Simulation summary

Co [P63/mmc], in tension along [0001], other stresses relaxed | DFT-PBEsol (remark: past the first instability in PBEsol) | volume strain εV in tension at ε = 27.5%: 19.2 % | volume strain εV in tension at ε = 30%: 21.2 % | volume strain εV in tension at ε = 32.5%: 23.2 % | volume strain εV in tension at ε = 35%: 25.2 %
aqueous conversion of [Zn(C3H4N2)2(OH)(H2O)2]⁺ (trigonal bipyramidal, singlet, ligand bound by 2 ring N, protonated at ring N ×2) to [Zn(C3H4N2)2(OH)(H2O)3]⁺ (octahedral, singlet, ligand bound by 2 ring N, protonated at ring N ×2), balanced by liquid water; ligand, in any protonation state: pyrazole | ωB97M-V/SMD//B3LYP-D4 with 12 explicit outer waters and a learned potential's vibrations (remark: not checked against measurements; unsure by about 10 kJ/mol) | standard-state Gibbs free energy change (25 °C): 15.0 kJ mol⁻¹
3C-GaP, phosphorus–gallium divacancy, charge -2, atom: Ga with 4 P at 2.31 to 2.39 Å, 3.8 Å from the defect | PBEsol ΔSCF on r2SCAN geometries (remark: such values missed their lab check, which had only other elements; one k-point can split like atoms by about 0.3 eV) | Ga 2p core-level binding energy shift from the defect-free crystal: -0.79 eV
MoO2Cl2* → MoOCl2* + O* on Cl-precovered, Si-terminated tetragonal MoSi2(112) (4.8 Cl/nm²), surface cell area 1.24 nm² | optB88-vdW//rev-vdW-DF2 (remark: the same calculation in rev-vdW-DF2 missed its lab check on clean surfaces' barriers; the surface itself rearranges; the layer rearranges into a higher form than its reference, and a lower one may exist; the saddle has no imaginary mode on a rigid slab) | reaction barrier measured from the adsorbed reactant: 0.34 eV
polar orthorhombic (Pca2_1) HfO2, Mg on 3.12% of cation sites, compensating O vacancies on 1.56% of O sites, uncompensated O vacancies on 1.56% of O sites, zero external stress, single Hf31MgO62 SQS cell, lowest-lying free (unconstrained) switching path found, 32-f.u. cell | HSE06 on r2SCAN+rVV10 geometries (remark: not checked against measurements; may be too high; a path that begins at a vacancy wasn't tried) | ferroelectric switching barrier: 65.5 meV per formula unit
gas-phase protolysis Pt(CH3)3Cp + PH3 → Pt(CH3)2(PH2)Cp + CH4 | ωB97M-V//ωB97X-D3(BJ) | κ_Eck at 100 °C for the highest-lying TS: 2.1 | κ_Eck at 200 °C for the highest-lying TS: 1.5 | κ_Eck at 300 °C for the highest-lying TS: 1.3 | κ_Eck at 400 °C for the highest-lying TS: 1.2
Ga2O3 with an amorphous structure, Ga atom (neighbours O at 1.82, 1.85, 1.96 and 1.97 Å; nearest metal Ga at 3.14 Å; 3.32 Å from the defect) at an O vacancy (charge +2; the missing O was bonded to 3 Ga; nearest metals Ga at 1.6 Å, Ga at 2.5 Å, Ga at 2.7 Å, Ga at 3.2 Å and Ga at 3.3 Å) | HSE06 on r2SCAN geometries (remark: such values missed their lab check; a learned potential made the glass) | quadrupole interaction constant C_Q of the ⁷¹Ga nucleus: -22.7 MHz | η (EFG): 0.81
rhombohedral AlLaO3 [R-3c], interstitial W | DFT (r2SCAN) | nearest-neighbour W–O distance, charge state +2: 1.97 Å | nearest-neighbour W–O distance, charge state -1: 2.13 Å
2H-stacked MoS2 (P63/mmc) in which niobium substitutes for 3.12% of the molybdenum atoms (impurity density 5.8×10²⁰ cm⁻³), layered bulk, neutral dopants in a periodic supercell, undoped r2SCAN+rVV10 lattice parameters, without SOC | TASK on r2SCAN+rVV10 geometries (remark: not checked against measurements) | number of free holes per dopant atom: 1
HfO2 [Pca21], O interstitial adjacent to Zr at the Hf position, charge +1, spin 1/2, about C1 symmetry, nucleus: O with 1 O at 1.31 Å, 1 Zr at 2.16 Å and 2 Hf at 2.19 to 2.84 Å, part of the defect, 1.31 Å from the atom with the most spin | DD-PBE0 on HSE06 geometries (remark: this charge is never the stable one; the electron may be partly the host's own) | isotropic hyperfine interaction with the oxygen-17 nucleus: -28.2 MHz | electron–nuclear dipolar coupling constant T for ¹⁷O (A∥ = A_iso + 2T): -64.1 MHz | CQ(¹⁷O): -14.4 MHz | Voronoi spin population of the atom: 0.352 electrons
a single Mn adatom at a close-packed step of Rh(100) | transition-state theory on r2SCAN+rVV10 with PBEsol's prefactor (remark: this method missed its lab check on barriers; the program warned about an electronic state; the slab's magnetism may be an artefact) | step-edge diffusion hop rate per path along the lower side of the step at 25 °C: 58000 s⁻¹ | step-edge diffusion hop rate per path along the lower side of the step at 100 °C: 2.2e+06 s⁻¹ | step-edge diffusion hop rate per path along the lower side of the step at 250 °C: 1.4e+08 s⁻¹ | step-edge diffusion hop rate per path along the lower side of the step at 400 °C: 1.4e+09 s⁻¹
NbC [Fm-3m], interstitial N, NH3/H2 atmosphere at 1 bar per gas, in the absence of compound formation | DFT (r2SCAN) (remark: not checked against measurements; the defect's cell may have distorted, which slightly raises its energy) | log₁₀ solubility of N (N/host atomic ratio) at 100 °C: -56.3 | log₁₀ solubility of N (N/host atomic ratio) at 400 °C: -30.1 | log₁₀ solubility of N (N/host atomic ratio) at 800 °C: -17.7